At the DFT-r2SCAN level, an O atom (bonded to 2 In and 1 Ga; 2.94 Å from the defect) at an O vacancy holding one H (charge -1; as H on metal; the missing O was bonded to 3 In; nearest metals Ga at 1.6 Å, In at 2.1 Å, In at 2.1 Å, In at 2.2 Å and In at 3.9 Å) in amorphous 10:1:1 indium-gallium-zinc oxide (remark: not checked against measurements; a learned potential made the glass; it may ionize in a larger cell; metals trap two of the electrons, and in HSE06 such forms are almost never as stable as charge +1; without the cell's charged background, about 0.2 eV higher per unit of positive charge; with the core hole its sign may differ) shows an initial-state O 1s core-level shift (CLS) from the mean O binding energy in the defect-free film of 0.03 eV and an O 1s binding energy shift in the initial-state approximation, relative to the same atom without the defect of 0.09 eV.

According to DFT-HSE06, V_O + H near the interface of a-Al2O3 on a-In3GaZn2O8 (d_int = 1.3 Å (in a-Al2O3, from interface #1)) (remark: one site in one model; a nearby site is lower; a lower state of another sort isn't counted; a lower structure may be missing; the passivant doesn't stay bonded at the defect; includes a wider rearrangement of the stack; its depth differs with its charge; not checked against measurements) has a reaction energy of passivation with H2 as the atomic reservoir, EF at midgap of amorphous In3GaZn2O8 (negative if exothermic) of -2.71 eV.

According to ωB97M-V//ωB97X-D3(BJ), gaseous Cr(O)H2 (name: dihydridooxochromium) (remark: not checked against measurements) has an adiabatic ionisation potential (AIP) for forming the rearranged cation of 8.01 eV.

According to PBE0-D3(BJ)//ωB97X-D3(BJ), the gas-phase dissociative ionization e⁻ + iBu → iPr + CH2⁺ + 2 e⁻ (parent molecule: isobutyl radical) (remark: not checked against measurements) has a 0 K thermochemical limit for the reaction of 14.49 eV.

According to transition-state theory on ωB97M-V//r²SCAN+rVV10, the reaction Ge-H* + SiMe3(NMe2) → Ge-SiMe3* + HNMe2 (SiMe3(NMe2) = (dimethylamino)trimethylsilane) on Si0.5Ge0.5(100), with OH on each dimer's Si and H on its Ge, on alternate sides of the row (1.22 nm² supercell, gas pressure 10 Pa) (remark: r2SCAN+rVV10 missed its lab check on sticking probabilities; one random arrangement of the alloy; with estimated vibrations) has a log10(k/s⁻¹) from the adsorbed state at 250 °C of -0.5.

At the r²SCAN ΔSCF level, a Ga atom (neighbours O at 1.80, 1.86, 1.87 and 1.87 Å; nearest metal Ga at 2.99 Å; 2.43 Å from the defect) at interstitial H (charge +1; as a hydroxyl; nearest metals Ga at 2.4 Å, Ga at 2.4 Å, Ga at 2.7 Å, Ga at 2.7 Å and Ga at 2.7 Å) in amorphous Ga2O3 (remark: not checked against measurements; a learned potential made the glass; without the cell's charged background, about 0.2 eV higher per unit of positive charge) shows a ΔEB(Ga 2p) with respect to the pristine-film Ga average of 0.20 eV.

According to r²SCAN ΔSCF, amorphous InGaZnO4 of low density (5.53 g/cm³) (defect-free, quenched sample 8) (remark: such values missed their lab check; a learned potential made the glass) has a change in the average core-level separation Eb(O 1s) − Eb(In 3d) compared with the In2O3 crystal of 0.22 eV, an average O 1s − Ga 2p core-level binding energy difference minus that of crystalline β-Ga2O3 of -0.32 eV and a change in the average core-level separation Eb(O 1s) − Eb(Zn 2p) compared with the ZnO crystal of -0.20 eV.

At the ωB97X-D3(BJ) level, gaseous MnOF (name: fluorooxomanganese) shows a Hirshfeld charge of the manganese atom of 0.66 e, a Hirshfeld charge of the oxygen atom of -0.32 e, a Hirshfeld charge of the fluorine atom of -0.34 e, a Hirshfeld atomic spin population of manganese of 4.59, a Hirshfeld atomic spin population of oxygen of -0.70 and a Hirshfeld atomic spin population of fluorine of 0.10.

According to r²SCAN on HSE06 geometries, Sn_{Al} in corundum (aluminium oxide) (charge 0, spin 1/2, about C3 symmetry, nucleus: Al with 6 O at 1.85 to 2.01 Å, 4.94 Å from the atom with the most spin, mean of 3 alike) (remark: this charge is never the stable one) has a ²⁷Al nuclear quadrupole coupling constant (NQCC) of 2.54 MHz and a site spin magnetisation (Voronoi-cell integration) of 0.001 electrons.

According to DFT-r2SCAN, As on N's site at the inversion domain boundary of the type IDB* on (10-10) in AlN (space group P63mc) (charge 0) (remark: not checked against measurements) has an E_seg at the site nearest the fault plane, negative for binding of 0.110 eV and a segregation energy at the lowest-energy site near the fault (negative = bound) of -0.038 eV.

According to binary-encounter-Bethe (BEB) theory on Hartree-Fock orbitals with an ωB97M-V threshold, gaseous V(NH2)2 (name: diamidovanadium) (remark: not checked against measurements; Hartree-Fock's electronic state may differ from DFT's) has a total electron impact ionisation cross-section at 50 eV of 8.75 Å², a total electron impact ionisation cross-section at 70 eV of 9.30 Å², a total electron impact ionisation cross-section at 100 eV of 9.18 Å², a total electron impact ionisation cross-section at 200 eV of 7.53 Å², a total electron impact ionisation cross-section at 500 eV of 4.57 Å² and a total electron impact ionisation cross-section at 1000 eV of 2.81 Å².

At the r²SCAN+rVV10 level, the reaction [CH3S]* + MoCl5 → Cl* + [CH3S]MoCl4* at a full inhibitor layer of methanethiol (bound by MeSH → CH3S* + ½ H2; 6.2 per nm²), less one molecule per cell, on clean TiN(100) surface (simulation cell cross-section 1.78 nm²) (remark: not checked against measurements; in the adsorbed product the ligand only bridges to the surface) shows a reaction energy before product desorption, relative to the separated reactants of -2.60 eV.